| Compound | Space group | System | Theory | Remark | Result |
|---|---|---|---|---|---|
| monoclinic Ho3PrS6 | P21/m | fluorine substituting for sulfur (F_S), site multiplicity 2, Wyckoff letter e, coordinates 0.48 0.25 0.11 | HSE06 | further charges may be stable; 4f levels left out | transition level above valence band (+1/0) 1.75 eV; transition level below conduction band (+1/0) 0.04 eV |
| monoclinic Ga3ScN4 | Cm | gallium on the nitrogen site (Ga_N), site 2a: 0.31 0 0.3 | r²SCAN with HSE06 band edges | further charges may be stable | transition level above valence band (+4/+3) 1.32 eV; transition level below conduction band (+4/+3) 2.07 eV; transition level above valence band (+3/+2) 1.38 eV; transition level below conduction band (+3/+2) 2.01 eV; transition level above valence band (+2/+1) 1.67 eV; transition level below conduction band (+2/+1) 1.72 eV |
| monoclinic GeSi2O6 | C2/c | fluorine substituting for oxygen (F_O), 8f lattice site located at 0.11, 0.12, 0.55 | r²SCAN with HSE06 band edges | - | transition level above valence band (+1/0) 3.94 eV; transition level below conduction band (+1/0) 2.69 eV; transition level above valence band (0/-1) 4.41 eV; transition level below conduction band (0/-1) 2.22 eV |
| alpha-GeTe | R3m | Si on Te's site | r²SCAN+rVV10 with HSE06 band edges | further charges may be stable | transition level above valence band (0/-1) 0.00 eV; transition level below conduction band (0/-1) 0.72 eV; transition level above valence band (-1/-2) 0.00 eV; transition level below conduction band (-1/-2) 0.72 eV |
| tetragonal Cd3HgTe4 | P-4m2 | interstitial cadmium (Cd_i) | r²SCAN+rVV10 with HSE06 band edges | - | transition level above valence band (+2/+1) 1.09 eV; transition level below conduction band (+2/+1) 0.03 eV; transition level below conduction band (+1/0) 0.01 eV |
| CaAgSbTe3 | P21/m | F on Te's site, site 2e at 0.58 0.25 0.34 | r²SCAN+rVV10 with HSE06 band edges | - | transition level above valence band (+1/-1) 0.57 eV; transition level below conduction band (+1/-1) 0.65 eV; transition level above valence band (-1/-3) 0.60 eV; transition level below conduction band (-1/-3) 0.61 eV |
| Ba3Al2F12 | Pnnm | interstitial H | DD-RSH-CAM | - | transition level above valence band (+1/-1) 9.00 eV; transition level below conduction band (+1/-1) 4.00 eV |
| chalcopyrite SnCdAs2 | I-42d | hydrogen at an interstitial site (H_i) | HSE06 | - | transition level above valence band (+1/0) 0.28 eV; transition level below conduction band (+1/0) 0.00 eV |
| orthorhombic CaF2 | Pnma | vacancy on the calcium sublattice (V_Ca) | r²SCAN with HSE06 band edges | - | transition level above valence band (-1/-2) 3.10 eV; transition level below conduction band (-1/-2) 6.92 eV |
| triclinic C8H13CdCl2N5O4 | P-1 | fluorine substituting for oxygen (F_O), Wyckoff position 2i (0.22, 0.92, 0.41) | r²SCAN+rVV10 with HSE06 band edges | further charges may be stable | transition level above valence band (+1/-1) 2.17 eV; transition level below conduction band (+1/-1) 2.28 eV |
| gamma-Y2Si2O7 | - | interstitial silicon (Si_i) | r²SCAN with HSE06 band edges | further charges may be stable | transition level above valence band (0/-2) 5.05 eV; transition level below conduction band (0/-2) 1.68 eV |
| zeta-Nb2O5 | - | molybdenum substituting for niobium (Mo_Nb) | HSE06 | - | transition level above valence band (+1/0) 3.00 eV; transition level below conduction band (+1/0) 1.10 eV; transition level above valence band (0/-1) 3.57 eV; transition level below conduction band (0/-1) 0.53 eV; transition level above valence band (-1/-2) 3.58 eV; transition level below conduction band (-1/-2) 0.52 eV |
| Sr2InNbO6 | P21/c | Sn on In's site | DD-RSH-CAM | - | transition level above valence band (+1/0) 5.24 eV; transition level below conduction band (+1/0) 1.29 eV; transition level above valence band (0/-1) 5.68 eV; transition level below conduction band (0/-1) 0.86 eV |
| Zn2SiO4-II | - | zinc on the silicon site (Zn_Si) | r²SCAN with HSE06 band edges | further charges may be stable | transition level above valence band (-1/-2) 2.88 eV; transition level below conduction band (-1/-2) 1.86 eV |
| cubic Y2O3 | Ia-3 | aluminum at an interstitial site (Al_i) | HSE06 | - | transition level above valence band (0/-1) 5.07 eV; transition level below conduction band (0/-1) 0.58 eV |
| tetragonal AgBSe2 | I-42d | selenium on the boron site (Se_B) | HSE06 | - | transition level above valence band (+1/0) 0.20 eV; transition level below conduction band (+1/0) 2.42 eV; transition level above valence band (0/-1) 0.92 eV; transition level below conduction band (0/-1) 1.70 eV; transition level above valence band (-1/-2) 1.77 eV; transition level below conduction band (-1/-2) 0.85 eV |
| CuAlCl4 | P-42c | Cl vacancy | DD-RSH-CAM | - | transition level above valence band (+1/0) 3.87 eV; transition level below conduction band (+1/0) 3.51 eV; transition level above valence band (0/-1) 4.16 eV; transition level below conduction band (0/-1) 3.21 eV |
| double perovskite WMgCa2O6 | - | vacancy on the tungsten sublattice (V_W) | HSE06 | further charges may be stable | transition level above valence band (0/-2) 2.56 eV; transition level below conduction band (0/-2) 2.29 eV; transition level above valence band (-2/-4) 3.29 eV; transition level below conduction band (-2/-4) 1.56 eV; transition level above valence band (-4/-6) 3.72 eV; transition level below conduction band (-4/-6) 1.13 eV |
| double perovskite Ba2ScTaO6 | Fm-3m | O vacancy | DD-RSH-CAM | further charges may be stable | transition level above valence band (+2/+1) 3.96 eV; transition level below conduction band (+2/+1) 1.88 eV; transition level above valence band (+1/0) 4.90 eV; transition level below conduction band (+1/0) 0.94 eV |
| LaV3O9 | P21/m | interstitial La | HSE06 | - | transition level above valence band (+3/0) 2.84 eV; transition level below conduction band (+3/0) 1.36 eV |
| wolframite InTaO4 | P2/c | interstitial O | HSE06 | - | transition level above valence band (+2/+1) 0.89 eV; transition level below conduction band (+2/+1) 4.41 eV; transition level above valence band (+1/0) 1.06 eV; transition level below conduction band (+1/0) 4.24 eV; transition level above valence band (0/-2) 3.03 eV; transition level below conduction band (0/-2) 2.27 eV |
| KAgO | I4/mmm | Sr on Ag's site | HSE06 | further charges may be stable | transition level above valence band (+1/0) 2.61 eV; transition level below conduction band (+1/0) 0.33 eV |
| rhombohedral YOF | R-3m | vacancy on the oxygen sublattice (V_O) | r²SCAN with HSE06 band edges | further charges may be stable | transition level above valence band (+2/+1) 4.39 eV; transition level below conduction band (+2/+1) 2.26 eV; transition level above valence band (+1/0) 4.79 eV; transition level below conduction band (+1/0) 1.86 eV; transition level above valence band (0/-1) 5.96 eV; transition level below conduction band (0/-1) 0.68 eV |
| monoclinic HgCu2SiTe2Se2 | C2 | lithium substituting for mercury (Li_Hg) | r²SCAN+rVV10 with HSE06 band edges | - | transition level above valence band (0/-1) 0.02 eV; transition level below conduction band (0/-1) 0.82 eV |
| sapphire (Al2O3) | - | calcium-vacancy pair (Ca_Al–V_O) | HSE06 | - | transition level above valence band (+2/+1) 0.39 eV; transition level below conduction band (+2/+1) 7.72 eV; transition level above valence band (+1/0) 4.02 eV; transition level below conduction band (+1/0) 4.09 eV; transition level above valence band (0/-1) 4.95 eV; transition level below conduction band (0/-1) 3.16 eV |
| tetragonal BeCdTe2 | I-42d | tellurium on the cadmium site (Te_Cd) | DD-RSH-CAM | - | transition level above valence band (-1/-2) 2.05 eV; transition level below conduction band (-1/-2) 0.96 eV |
| rhombohedral InBiTe2 | R3m | hydrogen at an interstitial site (H_i) | HSE06 | The perfect crystal gains by a distortion that a defect or a carrier set off in another calculation, so it is probably unstable at 0 K, and these numbers are for the undistorted form | transition level above valence band (0/-1) 0.00 eV; transition level below conduction band (0/-1) 0.15 eV |
| heidornite (Na2Ca3B5O18S2H2Cl) | - | fluorine substituting for oxygen (F_O), 8f lattice site located at 0.15, 0.14, 0.27 | HSE06 | - | transition level above valence band (+1/-1) 5.23 eV; transition level below conduction band (+1/-1) 2.28 eV |
| β-Ga2O3 | - | tin-vacancy pair (Sn_Ga–V_Ga) | PBE0 | Sn_Ga–v_Ga(+2) can rearrange into a lower defect; the host may rearrange around Sn_Ga–v_Ga(+2); Sn_Ga–v_Ga can rearrange into a lower defect | transition level above valence band (+2/0) 1.67 eV |
| Bi2Ti4O11 | C2/c | Ti on Bi's site | HSE06 | further charges may be stable | transition level above valence band (+1/0) 2.90 eV; transition level below conduction band (+1/0) 0.70 eV |
| tetragonal Zn3CdSe4 | P-4m2 | vacancy on the cadmium sublattice (V_Cd) | r²SCAN+rVV10 with HSE06 band edges | - | transition level above valence band (-1/-2) 0.91 eV; transition level below conduction band (-1/-2) 1.20 eV |
| MgCN2 | R-3m | Li on Mg's site | r²SCAN with HSE06 band edges | further charges may be stable | transition level above valence band (0/-1) 0.94 eV; transition level below conduction band (0/-1) 4.14 eV |